[GFN1-xTB (tight binding)] In₂PAs (space group Pmn2₁), +1.5% shear strain between [010] and [001]: strain-induced change in total energy = 0.308 meV per atom, shear component of the stress tensor = 0.236 GPa
[PBEsol] In2SbAs (space group P-4m2), +3% biaxial strain in the (001) plane, other dimensions held: strain-induced change in total energy = 15.74 meV per atom, average in-plane stress (tensile positive) = 2.823 GPa
[PET-OMAD-S (machine-learned potential)] 8H-silicon carbide, +2% biaxial strain in the (0001) plane: strain-induced change in total energy = 14.05 meV per atom, average in-plane stress (tensile positive) = 10.48 GPa
[MACE-MPA-0 (machine-learned potential)] InGa₂AlO₆ (space group R3), +0.5% biaxial strain in the (0001) plane: strain-induced change in total energy = 0.699 meV per atom, average in-plane stress (tensile positive) = 2.059 GPa
[Vashishta (force field)] high quartz (silicon dioxide), -2% biaxial strain in the (11-20) plane: strain-induced change in total energy = 3.288 meV per atom, average in-plane stress (tensile positive) = -2.009 GPa
[MACE-MPA-0 (machine-learned potential)] HfZrN₂ (space group P4/nmm), +2.4% shear strain between [100] and [001]: strain-induced change in total energy = 2.224 meV per atom, shear component of the stress tensor = 2.491 GPa
[PET-MAD-S 1.6 (machine-learned potential)] WSiC₂ (space group P3m1), -1.2% biaxial strain in the (10-10) plane: strain-induced change in total energy = 4.599 meV per atom, average in-plane stress (tensile positive) = -5.411 GPa
[LDA] NaBiS₂ (sodium bismuth sulfide) (space group R-3m), +0.8% biaxial strain in the (0001) plane: strain-induced change in total energy = 0.914 meV per atom, average in-plane stress (tensile positive) = 0.787 GPa
[PET-OMat-S (machine-learned potential)] HfTi3O8 (space group Cmmm), -1.5% uniaxial strain along [010]: strain-induced change in total energy = 3.192 meV per atom, uniaxial stress (tension positive) = -6.170 GPa
[PET-OMAD-S (machine-learned potential)] TiTaMo₄ (space group P2/m), -1.5% biaxial strain in the (001) plane: strain-induced change in total energy = 6.543 meV per atom, average in-plane stress (tensile positive) = -4.414 GPa
[PET-OMat-S (machine-learned potential)] Ru₃Ni (space group Cmc2₁), -2% uniaxial strain along [001]: strain-induced change in total energy = 6.067 meV per atom, uniaxial stress (tension positive) = -7.486 GPa
[CHGNet 0.3.0+D3(BJ) (machine-learned potential)] Ba₃Cd₂As₄ (space group C2/m), +1% biaxial strain in the (100) plane: strain-induced change in total energy = 0.687 meV per atom, average in-plane stress (tensile positive) = 0.361 GPa
[PET-MAD-S 1.6+D3(BJ) (machine-learned potential)] ferroelectric lithium tantalate, +0.75% uniaxial strain along [11-20]: strain-induced change in total energy = 0.354 meV per atom, uniaxial stress (tension positive) = 1.498 GPa
[PBE] CuAu-ordered Ga2PAs (space group P-4m2), +1% biaxial strain in the (001) plane: strain-induced change in total energy = 1.483 meV per atom, average in-plane stress (tensile positive) = 1.162 GPa
[PBEsol] GeSiO4 (space group P-421m), +2.4% biaxial strain in the (001) plane: strain-induced change in total energy = 11.74 meV per atom, average in-plane stress (tensile positive) = 8.918 GPa
[PBEsol] Ba₂ZnN₂ (space group I4/mmm), -1% biaxial strain in the (100) plane: strain-induced change in total energy = 1.819 meV per atom, average in-plane stress (tensile positive) = -1.255 GPa
[r²SCAN] Y₃Sc₄GaN₈ (space group Pmmm), +1% uniaxial strain along [100]: strain-induced change in total energy = 1.206 meV per atom, uniaxial stress (tension positive) = 3.130 GPa
[PET-OMAD-S (machine-learned potential)] ζ′-Au₅Sn, -1.5% biaxial strain in the (0001) plane: strain-induced change in total energy = 2.024 meV per atom, average in-plane stress (tensile positive) = -1.796 GPa
[SevenNet-l3i5 (machine-learned potential)] ErNbO₄ (erbium niobate) (space group I-4m2), +2% biaxial strain in the (001) plane: strain-induced change in total energy = 8.965 meV per atom, average in-plane stress (tensile positive) = 4.791 GPa
[PBEsol] MgZnO2 (space group R3m), +2.4% biaxial strain in the (0001) plane, other dimensions held: strain-induced change in total energy = 12.79 meV per atom, average in-plane stress (tensile positive) = 6.865 GPa
[MACE-MPA-0+D3(BJ) (machine-learned potential)] SnSi₄C₅ (space group I-4m2), +1.12% shear strain between [110] and [001]: strain-induced change in total energy = 0.728 meV per atom, shear component of the stress tensor = 1.839 GPa
[SevenNet-0 (machine-learned potential)] rutile vanadium dioxide, -1.6% biaxial strain in the (100) plane: strain-induced change in total energy = 3.950 meV per atom, average in-plane stress (tensile positive) = -2.606 GPa
[PET-OMat-S+D3(BJ) (machine-learned potential)] InGaAlN₃ (space group Cm), +1.5% biaxial strain in the (001) plane: strain-induced change in total energy = 4.872 meV per atom, average in-plane stress (tensile positive) = 4.111 GPa
[PET-MAD-S 1.6 (machine-learned potential)] SnGeSi₂O₈ (space group C2), -3% biaxial strain in the (001) plane: strain-induced change in total energy = 3.377 meV per atom, average in-plane stress (tensile positive) = -1.197 GPa